Simulation summary

According to r²SCAN+rVV10, Mn3VSe8 (space group R-3m) has a manganese 3d occupation number per atom of 5.3, an occupied Mn 3d band centre relative to EF of -3.55 eV, a vanadium 3d occupation number per atom of 3.7, an occupied V 3d band centre relative to EF of -2.12 eV, a selenium 4p occupation number per atom of 4.5 and an occupied Se 4p band centre relative to EF of -3.09 eV. According to r²SCAN+rVV10, Sr2IrCu (space group R3m) has an iridium 5d occupation number per atom of 8.7, an occupied Ir 5d band centre relative to EF of -1.91 eV, a copper 3d occupation number per atom of 9.7 and an occupied Cu 3d band centre relative to EF of -3.05 eV. According to r²SCAN+U, CaWSbO6 (space group C2/c) has a tungsten 5d occupation number per atom of 3.2, a band center ε_5d − E_VBM of occupied W states of -5.04 eV, an antimony 5s occupation number per atom of 0.7, a band center ε_5s − E_VBM of occupied Sb states of -9.27 eV, an antimony 5p occupation number per atom of 1.0 and a band center ε_5p − E_VBM of occupied Sb states of -6.39 eV. At the r²SCAN+rVV10 level, MnPd2Te6 (space group C2/m) shows a manganese 3d occupation number per atom of 5.5, an occupied Mn 3d band centre relative to EF of -3.49 eV, a palladium 4d occupation number per atom of 9.1, an occupied Pd 4d band centre relative to EF of -4.04 eV, a tellurium 5s occupation number per atom of 1.9 and an occupied Te 5s band centre relative to EF of -11.53 eV. At the r²SCAN level, HfTi6Sn4 (space group R-3m) shows a hafnium 5d occupation number per atom of 3.1, an occupied Hf 5d band centre relative to EF of -1.90 eV, a titanium 3d occupation number per atom of 2.9, an occupied Ti 3d band centre relative to EF of -1.50 eV, a tin 5s occupation number per atom of 1.4 and an occupied Sn 5s band centre relative to EF of -8.06 eV. According to r²SCAN+rVV10, AsOF (space group Pna21) has an arsenic 4s occupation number per atom of 1.5, a band center ε_4s − E_VBM of occupied As states of -6.75 eV, an arsenic 4p occupation number per atom of 1.6, a band center ε_4p − E_VBM of occupied As states of -3.77 eV, an oxygen 2p occupation number per atom of 4.9 and a band center ε_2p − E_VBM of occupied O states of -3.15 eV. At the r²SCAN level, SrAg4Sb2 (space group R-3m) shows a silver 4d occupation number per atom of 9.9, an occupied Ag 4d band centre relative to EF of -5.11 eV, an antimony 5s occupation number per atom of 1.7, an occupied Sb 5s band centre relative to EF of -9.81 eV, an antimony 5p occupation number per atom of 4.4 and an occupied Sb 5p band centre relative to EF of -2.92 eV. At the r²SCAN level, NaCoIO6 (space group P312) shows a cobalt 3d occupation number per atom of 7.0, a band center ε_3d − E_VBM of occupied Co states of -2.63 eV, an iodine 5p occupation number per atom of 1.4, a band center ε_5p − E_VBM of occupied I states of -6.57 eV, an oxygen 2p occupation number per atom of 4.9 and a band center ε_2p − E_VBM of occupied O states of -3.01 eV. According to r²SCAN+U, CeUVO6 (space group P-31c) has a cerium 5d occupation number per atom of 1.0, a band center ε_5d − E_VBM of occupied Ce states of -5.00 eV, a cerium 4f occupation number per atom of 1.2, a band center ε_4f − E_VBM of occupied Ce states of -0.27 eV, a uranium 6d occupation number per atom of 1.7 and a band center ε_6d − E_VBM of occupied U states of -5.68 eV. At the r²SCAN level, BaLuF5 (space group C2/c) shows a barium 5p occupation number per atom of 5.9, a band center ε_5p − E_VBM of occupied Ba states of -8.71 eV, a lutetium 5d occupation number per atom of 1.0, a band center ε_5d − E_VBM of occupied Lu states of -2.61 eV, a lutetium 4f occupation number per atom of 14 and a band center ε_4f − E_VBM of occupied Lu states of -0.34 eV. According to r²SCAN, La11Mg9Pd4 (space group Cmmm) has a lanthanum 5d occupation number per atom of 2.6, an occupied La 5d band centre relative to EF of -1.40 eV, a lanthanum 4f occupation number per atom of 0.1, an occupied La 4f band centre relative to EF of -1.30 eV, a palladium 4d occupation number per atom of 9.2 and an occupied Pd 4d band centre relative to EF of -3.42 eV. According to r²SCAN, Zr4Ir7Ga6 (space group Im-3m) has a gallium 4p occupation number per atom of 2.4 and an occupied Ga 4p band centre relative to EF of -3.38 eV. According to r²SCAN, Ti2WGe2 (space group P4/mbm) has a titanium 3d occupation number per atom of 3.0, an occupied Ti 3d band centre relative to EF of -2.25 eV, a tungsten 5d occupation number per atom of 5.1, an occupied W 5d band centre relative to EF of -2.34 eV, a germanium 4s occupation number per atom of 1.3 and an occupied Ge 4s band centre relative to EF of -9.95 eV. At the r²SCAN+rVV10 level, Y2Te2Se (space group Ibam) shows an yttrium 4d occupation number per atom of 1.8, a tellurium 5s occupation number per atom of 1.7, a band center ε_5s − E_VBM of occupied Te states of -11.10 eV, a tellurium 5p occupation number per atom of 4.7, a band center ε_5p − E_VBM of occupied Te states of -2.64 eV and a selenium 4p occupation number per atom of 4.7. At the r²SCAN level, Ca2MgUS6 (space group P21/c) shows a uranium 6d occupation number per atom of 3.0, a uranium 5f occupation number per atom of 2.8, a band center ε_5f − E_VBM of occupied U states of -1.09 eV, a sulfur 3p occupation number per atom of 4.8 and a band center ε_3p − E_VBM of occupied S states of -1.64 eV. According to r²SCAN, Hf7As4 (space group C2/m) has a hafnium 5d occupation number per atom of 3.2, an occupied Hf 5d band centre relative to EF of -2.26 eV, an arsenic 4s occupation number per atom of 1.4, an occupied As 4s band centre relative to EF of -12.09 eV, an arsenic 4p occupation number per atom of 3.7 and an occupied As 4p band centre relative to EF of -4.23 eV.